CrGa3Mg2S8 (R-3m) | r2SCAN+SOC | orbital magnetic moment of chromium with spins along c: -0.017 μB | orbital moment of Cr for a-axis magnetisation: -0.016 μB
Cr2Ge3Ti3 (P6_3/mcm) | r2SCAN+SOC | orbital magnetic moment of chromium with spins along c: -0.008 μB | orbital moment of Cr for a-axis magnetisation: -0.010 μB
Cr3FrSe3 (P6_3/m) | r2SCAN+SOC | orbital magnetic moment of chromium with spins along c: -0.002 μB | orbital magnetic moment of selenium with spins along c: 0.004 μB | orbital moment of Cr for a-axis magnetisation: 0.000 μB
Pd2Pt3Rh2 (C2/m) | r2SCAN+SOC | Rh orbital moment for magnetization along [3 0 −4]: 0.035 μB | Pd orbital moment for magnetization along [3 0 −4]: 0.017 μB | orbital moment μ_L of Rh for b-axis magnetisation: 0.060 μB | orbital moment μ_L of Pd for b-axis magnetisation: 0.007 μB
TiFe2B2 (I4/mmm) | r2SCAN+SOC | orbital moment of Ti for a-axis magnetisation: -0.014 μB | orbital moment of Fe for a-axis magnetisation: 0.039 μB
Sc6FeIn2 (P-62m) | r2SCAN+SOC | orbital magnetic moment of iron with spins along c: 0.047 μB | orbital moment of Fe for a-axis magnetisation: 0.045 μB
Ni5Th (P6/mmm) | r2SCAN+SOC | orbital magnetic moment of thorium with spins along c: -0.010 μB | orbital moment of Th for a-axis magnetisation: -0.014 μB
MoNi4Pt3 (Immm) | r2SCAN+SOC | orbital moment of Mo for a-axis magnetisation: 0.018 μB | orbital moment μ_L of Mo for b-axis magnetisation: 0.041 μB
Hf2Mn3V (R-3m) | r2SCAN+SOC | orbital magnetic moment of hafnium with spins along c: -0.042 μB | orbital magnetic moment of vanadium with spins along c: -0.096 μB | orbital magnetic moment of manganese with spins along c: -0.003 μB | orbital moment of Hf for a-axis magnetisation: -0.060 μB | orbital moment of Mn for a-axis magnetisation: 0.003 μB
FeNi3Zn2 (P4/mmm) | r2SCAN+SOC | orbital magnetic moment of iron with spins along c: 0.060 μB | orbital moment of Fe for a-axis magnetisation: 0.049 μB
HfSnTi4 (P6/mmm) | r2SCAN+SOC | orbital magnetic moment of titanium with spins along c: -0.031 μB | orbital moment of Ti for a-axis magnetisation: -0.028 μB
Cr2Na2S6Sb (C2/m) | r2SCAN+SOC | Cr orbital moment for magnetization along [1 0 −0.01]: -0.018 μB | orbital moment μ_L of Cr for b-axis magnetisation: -0.018 μB